First-principles data

| Crystal | Symmetry | System | Functional | Remark | Result | experiment |
|---|---|---|---|---|---|---|
| Al4Ru5Ta | P-1, triclinic | neutral Ru vacancy (next to 6 Al, 6 Ru and 2 Ta), supercell size: 30 atoms | r2SCAN | - | average outward movement of the atoms coordinating the defect site -0.011 Å; maximum atomic displacement in the host lattice 0.040 Å | - |
| CsCl-type CdLu | - | - | rev-vdW-DF2 | doubtful: it includes the strain energy of another functional's geometry | formation enthalpy -0.27 eV atom⁻¹ | - |
| CuCdSi2P4 | I-4, tetragonal | - | r2SCAN | - | vt (polycrystal) 2.871 km s⁻¹; θD from the mean sound velocity 357.1 K | - |
| SnGe5Te6 | Cm, monoclinic | neutral Sn-on-Te antisite (site 5 of 6), supercell size: 36 atoms | r2SCAN | - | average outward movement of the atoms coordinating the defect site -0.132 Å; maximum atomic displacement in the host lattice 0.200 Å | - |
| Al4CoSc2Ge2 | I4/mmm, tetragonal | In-for-Ge substitution, 1/8 substitution | r2SCAN | - | a 4.031 Å; c-axis lattice parameter 18.88 Å; average distance from the impurity site to the 9 nearest atoms 2.878 Å; volumetric strain based on volume per atom 1.469 % | - |
| TiW2HfSi4 | Pm, monoclinic | Sc-for-Ti substitution, 1/4 substitution | HSE06 | - | DOS near EF (about ±0.4 eV) 0.291 states/eV per atom | - |
| NiPtCo2Fe2 | P-3m1, trigonal | (10-10) facet, 7.0-Å-thick slab | HSEsol | doubtful: it includes the strain energy of another functional's geometry | surface energy σ 2.78 J/m² | - |
| Sn4PtIr3Mn4 | P-43m, cubic | - | r2SCAN | not the ground state | average volume per atom 19.5 A^3/atom | - |
| Cu2Sb-type AlMnGe | P4/nmm, tetragonal | Sn-for-Ge substitution, doped with 25% tin | HISS | - | DOS near EF (about ±0.4 eV) 0.273 states/eV per atom; spin polarization near EF -7.84 %; total magnetization of the cell 15.22 μ_B; highest spin moment of any atom 4.093 μ_B | - |
| BiZrY | P4/nmm, tetragonal | (100) facet, 4.3-Å-thick slab | N12 | - | DOS near EF (about ±0.2 eV) 1.578 states/eV per atom | - |
| Y2RhPt5 | Pbam | neutral Pt-on-Rh antisite, 32-atom cell | r2SCAN+SOC | - | DOS near EF (about ±0.4 eV) 0.723 states/eV per atom | - |
| Al2Pd3Y | P63/mmc, hexagonal | neutral Pd vacancy (4-fold site), supercell size: 36 atoms | r2SCAN | - | DOS near EF (about ±0.4 eV) 0.436 states/eV per atom | - |
| Nb5Ta2 | I4/mmm, tetragonal | (110) facet, 11.6-Å-thick slab | r2SCAN+D3(BJ)+SOC | - | surface energy σ 2.79 J/m² | - |
| TiPt4Pd3Si8 | Pm | neutral Si vacancy (site 2 of 8), 32-atom cell | LDA | - | DOS near EF (about ±0.4 eV) 0.400 states/eV per atom | - |
| MoTiC | I41md, tetragonal | (110) facet, 7.5-Å-thick slab | HSE06 | - | DOS near EF (about ±0.2 eV) 0.279 states/eV per atom | - |
| Mo2SSeTe2 | - | Bi-for-Se substitution in a sheet, 1/6 substitution | r2SCAN+D3(BJ)-ATM | doubtful | conduction band minimum below the vacuum level 5.05 eV | - |
| KH2N | P21212, orthorhombic | (010) facet, 10.5-Å-thick slab | r2SCAN | - | conduction band minimum below the vacuum level 0.69 eV | - |
| Lu4Sr3O9 | R32, rhombohedral | - | BEEF-vdW | doubtful: it includes the strain energy of another functional's geometry | formation enthalpy -3.29 eV atom⁻¹ | - |
| MgZr2Mo | P4/mmm | - | PET-MAD-S 1.6 (machine-learned potential) | - | compression modulus 70 GPa | - |
| Al3NiFe4 | Cmmm, orthorhombic | - | LDA | doubtful | compression modulus 223 GPa | - |
| FeBi2F8 | C2/m | (010) surface, 3.7 Å film | HSE06 | - | surface energy σ 0.30 J/m² | - |
| Lu5Ge3O | P63/mcm, hexagonal | neutral O vacancy, supercell size: 36 atoms | HSE06 | - | DOS near EF (about ±0.4 eV) 0.290 states/eV per atom | - |
| Cu4Pd8ScY3 | Immm, orthorhombic | - | r2SCAN | - | formation enthalpy -0.65 eV atom⁻¹ | - |
| Ir2O2F3 | C2/c, monoclinic | (001) facet, 13.6-Å-thick slab | PBEsol | - | WF 6.30 eV | - |
| C11b Cr2Al | I4/mmm | - | rVV10 | - | DOS near EF (about ±0.4 eV) 0.824 states/eV per atom | - |
| InGa3Al2P6 | C2 | - | MACE-MPA-0 (machine-learned potential) | - | compression modulus 83 GPa | - |
| Hg3SnS4 | I-42m, tetragonal | - | optB88-vdW | - | CBM effective mass 0.30 m_0 | - |
| stannite Cu2CdGeSe4 | I-42m | Mn substituting for Cd, 1 in 4 | B1WC | - | computed widest band gap in the vicinity of the Fermi level 0.742 eV; computed gap between the highest occupied and lowest unoccupied levels 0.742 eV; total magnetization of the cell 4.999 μ_B; highest spin moment of any atom 4.408 μ_B | undoped Cu2CdGeSe4 (stannite, I-42m): band gap 1.29 eV (300 K, indirect) |
| Ni2Pd5 | I4/mmm, tetragonal | (100) facet, 6.7-Å-thick slab | PBEsol | - | surface energy σ 2.07 J/m² | - |
| Al2Zn9Sc3 | C2/m, monoclinic | neutral Zn vacancy (5-fold site), 28-atom supercell, referenced to the pure elements | PET-OMAD-S (machine-learned potential) | - | formation enthalpy 1.15 eV | - |
| InBa2SbSe5 | P21, monoclinic | Cl-for-Se substitution (next to 1 In and 2 Sb), 1/20 substitution | r2SCAN | doubtful: the cells may differ in a second way, such as a distortion that only some of them made, so their differences needn't come from the stated change | ΔE_sub -0.43 eV | - |
| WMo9Ge6 | C2 | V substituting for Mo (6-fold site), 1 in 18 | HSE06 | - | ΔE_sub -0.97 eV | - |